Calculated properties

When Mg4Zn3O7 (R-3m) is calculated with MACE-MPA-0 (machine-learned potential), the mean atomic volume is 9.9 Å^3/atom.

When ordered PbS$_{0.5}$Se$_{0.5}$ (No. 115) is calculated with DFT (LDA) (remark: doubtful: the gap is so narrow that the bands may be inverted), the hole effective mass m$_h$* harmonically averaged over directions is 0.548 m₀.

We ran DFT-PBEsol on Ga2AlN3 (Cm) (+3% uniaxial strain along [100]) and found that its CBM effective mass is 0.21 m₀.

We ran PET-OMAD-S+D3(BJ) (machine-learned potential) on N3 Sc2 Y1 (No. 164) (-1.6% uniaxial strain along [1-100]) and found that its min. optical phonon freq. at Γ (imag. as negative) is 158.3 cm^-1.